Simulation summary

CFe3Ni (Pm-3m) by r²SCAN → total magnetic moment per atom 1.68 Bohr magnetons per atom